Q: What does revPBE give for B2 RuAl (space group Pm-3m)?
A: The near-Fermi-level density of states (DOS, window half-width ≈ 0.2 eV) is 0.773 states/eV per atom and the average band velocity magnitude at EF is 5.658 10⁵ m/s.

Q: What does DFT-PBEsol give for the (010) surface of Hf3P2 (space group Pnma) (7.1 Å film)?
A: The near-Fermi-level density of states (DOS, window half-width ≈ 0.2 eV) is 0.693 states/eV per atom.

Q: What does LAK give for a (110)-oriented surface of NaC (space group I4₁/acd, No. 142) (film thickness 11.9 Å) (remark: doubtful: it includes the strain energy of another functional's geometry)?
A: The surface energy σ is 0.5 J m⁻².

Q: What does SevenNet-l3i5 (machine-learned potential) give for InGa₂Al₂Sb₄As (space group Cm, No. 8)?
A: The atomic volume is 30 Å^3/atom.

Q: What does PET-OMAD-S (machine-learned potential) give for VWGe2Si2 (space group P4/mmm)?
A: The E_form is -0.3 eV/atom.

Q: What does DFT-PBE give for a (010)-oriented surface of TiSi (space group Cmmm, No. 65) (film thickness 12.6 Å)?
A: The average nearest-neighbor distance is 2.643 Å, the slab thickness between the outermost nuclei is 10.64 Å and the minimum distance between any two atoms is 2.642 Å.

Q: What does DFT (r2SCAN) give for a (110)-oriented surface of VTaC₂ (space group P4/mmm, No. 123) (film thickness 4.4 Å)?
A: The work function is 3.5 eV.

Q: What does DFT (r2SCAN) give for a (0001)-oriented surface of trigonal Te (film thickness 4.0 Å)?
A: The surface energy σ is 0.4 J m⁻².

Task: estimate the DFT (r2SCAN) result for MgCdZnHgTe4 (space group Aem2).
Answer: mean Zn–neighbor distance (4 nearest neighbors) 2.658 Å

Task: estimate the DFT-PBEsol result for a (100)-oriented surface of Rb₂SnO₂ (space group P2₁2₁2₁, No. 19) (film thickness 11.8 Å) (remark: doubtful: it includes the strain energy of another functional's geometry).
Answer: surface energy σ 0.1 J m⁻²

Q: What does DFT-PBE give for F incorporated on the O sublattice (FO) (site 5 of 5) in W₃MoO₁₂ (space group Pmm2, No. 25) (1-in-24 replacement) (remark: doubtful)?
A: The mean nearest-neighbor distance dNN of the dopant site is 2.006 Å.

Task: estimate the DFT (LDA) result for the (100) surface of PdZnAl4 (space group I422) (9.3 Å film).
Answer: work function 4.3 eV